{"formula": "monoclinic MgO3Zn2", "sg": "Cc", "case": "electrons", "xc": "HSE06 + spin-orbit coupling", "highest power factor over relaxation time (300 K) [×10¹⁰ W/(m K² s)]": 2.3, "highest power factor over relaxation time (600 K) [×10¹⁰ W/(m K² s)]": 6.2, "highest power factor over relaxation time (900 K) [×10¹⁰ W/(m K² s)]": 11}
{"formula": "tetragonal Ga2Mn", "sg": "P4/mmm", "xc": "DFT-r2SCAN", "mean phonon frequency (Mn) [cm-1]": 232, "mean phonon frequency (Ga) [cm-1]": 149}